crystal  space group  system  theory  remark  result  expt.
Ca₃SiS  P3m1  -  r2SCAN  doubtful  hole mass (harmonic mean over directions) 0.817 m_e  -
rhombohedral perovskite AlLaO₃  -  biaxial ε∥ = +3%, (11-20) plane  PBE+D3(BJ)  -  hole mass (harmonic mean over directions) 1.335 m_e  -
AlIn₂BN₄  Cm  -  PBEsol  doubtful  hole mass (harmonic mean over directions) 1.428 m_e  -
cubic perovskite RbZnF3  Pm-3m  +1% biaxial strain in the (111) plane  PBE  doubtful  hole mass (harmonic mean over directions) 1.177 m_e  -
ZrTiSrPbO₆  F-43m  -  PBEsol  doubtful  hole mass (harmonic mean over directions) 1.428 m_e  -
Tl₂N₂O₃S₃  Pm  -  PBEsol  -  hole mass (harmonic mean over directions) 1.016 m_e  -
Cr₂MoSi₆  C222  (001) plane strained biaxially by +1%, remaining dimensions unchanged  PBE  doubtful: the gap is so narrow that the bands may be inverted  hole mass (harmonic mean over directions) 0.758 m_e  -
Ga₃InP₂As₂  Pmm2  biaxial ε∥ = +1%, (001) plane  GLLB-SC  -  hole mass (harmonic mean over directions) 0.163 m_e  -
NbYSr₂O₆  P4/mmm  -  PBE  doubtful  hole mass (harmonic mean over directions) 0.685 m_e  -
Ga₂InYO₆  R3  -  LDA (VWN)  doubtful  hole mass (harmonic mean over directions) 3.072 m_e  -
AlBP2  P3m1  +1% biaxial strain in the (0001) plane  PBE  -  hole mass (harmonic mean over directions) 0.428 m_e  -
NbVLi₂O₆  R3  -  PBE+U  -  hole mass (harmonic mean over directions) 2.473 m_e  -
Mo₂W₂SSe₇  P3m1  biaxial ε∥ = -2.4%, (0001) plane  GFN1-xTB (tight binding)  -  hole mass (harmonic mean over directions) 1.207 m_e; energy relative to the unstrained cell 12.92 meV/atom; mean in-plane stress, positive in tension -4.721 GPa  -
SnSi4C5  R3m  -  LAK  -  hole mass (harmonic mean over directions) 0.625 m_e  -
RbGaO2  Fd-3m  +2% biaxial strain in the (001) plane  PBEsol  doubtful  hole mass (harmonic mean over directions) 2.024 m_e; mean in-plane stress, positive in tension 0.988 GPa  -
SbCl₃  R-3  external pressure of 1 GPa  rSCAN  -  hole mass (harmonic mean over directions) 1.996 m_e  -
Sc₅InN₆  R32  -  PBE  -  hole mass (harmonic mean over directions) 0.562 m_e; shear modulus (Hill average) 64.68 GPa; Young's modulus (Hill average) 170.4 GPa; Poisson's ratio (Hill average) 0.317; longitudinal speed of sound in a polycrystal 7.550 km/s  -
HgSO₄  F-43m  -  PBE  doubtful  hole mass (harmonic mean over directions) 7.180 m_e  -
SnGe5Se2Te4  Cm  -  LDA  -  hole mass (harmonic mean over directions) 0.144 m_e  -
Li3CuC2O6  C2/m  at 12 GPa  PBEsol  doubtful  hole mass (harmonic mean over directions) 1.945 m_e  -
CuAu-ordered AlGaN₂  -  -  LDA  -  hole mass (harmonic mean over directions) 0.520 m_e  -
alpha-B  R-3m  shear strain of +3.6% between the [1-100] and [0001] directions  r2SCAN  -  hole mass (harmonic mean over directions) 0.273 m_e; energy relative to the unstrained cell 6.531 meV/atom; shear stress 8.059 GPa  unstrained B (β-rhombohedral, R-3m): hole mass 1.8 m_e
TlF  F-43m  -  r2SCAN  doubtful  hole mass (harmonic mean over directions) 1.432 m_e  -
VTaO₅  Cm  +4.5% strain along the [100] axis, no transverse cell relaxation  PBEsol  -  hole mass (harmonic mean over directions) 2.421 m_e; energy relative to the unstrained cell 21.51 meV/atom; uniaxial stress, positive in tension 11.65 GPa  -
AlGaInP₃  P3m1  (0001) plane strained biaxially by +2%, remaining dimensions unchanged  TASK  -  hole mass (harmonic mean over directions) 0.295 m_e  -
Pb4SSe3  Pm  at 6 GPa  rev-vdW-DF2  -  hole mass (harmonic mean over directions) 0.150 m_e  -
AlInSrO₄  R3m  at the lattice parameters of CaInAlO₄  PBE  doubtful  hole mass (harmonic mean over directions) 6.159 m_e  -
wurtzite GaN  P63mc  +1.5% biaxial strain in the (0001) plane  PBE  -  hole mass (harmonic mean over directions) 0.345 m_e; energy relative to the unstrained cell 6.401 meV/atom; mean in-plane stress, positive in tension 5.653 GPa  unstrained GaN (hexagonal, P63mc): hole mass 0.8 m_e (300 K)
GeHf₃O₈  Immm  -  PBEsol  -  hole mass (harmonic mean over directions) 1.825 m_e  -
rock-salt LiCl  -  biaxial ε∥ = -1%, (001) plane  WC  doubtful  hole mass (harmonic mean over directions) 1.077 m_e  -
SrSnSe2  R-3m  -  LDA (VWN)  -  hole mass (harmonic mean over directions) 0.324 m_e  -
Hf₂Si₃C₅  P3m1  -  GLLB-SC  doubtful  hole mass (harmonic mean over directions) 2.107 m_e  -